First-principles data

In experiments on Hf (Im-3m), the density is 12.61 g/cm³ (bcc, 2273 K) and a = 3.61 Å (β, bcc). At the DFT (PBEsol) level, bcc Hf shows a density of 13.87 g/cm³, a mean distance to the nearest neighbour of 3.028 Å, a lattice constant a of 3.496 Å and a mean distance from the Hf site to its 8 nearest neighbours of 3.028 Å.

According to BLYP, Ba2Sc4HfZrO12 (Pm) (remark: doubtful) has a hole mass (harmonic mean over directions) of 1.592 m_e.